Calculated properties

D023 TiAl3
functional: r2SCAN
formation energy: -0.4 eV per atom
measured: TiAl3 (DO22, I4/mmm): formation enthalpy = -146.4 kJ/mol (298 K)

TiZnSi in P4/nmm
functional: r2SCAN
formation energy: -0.4 eV per atom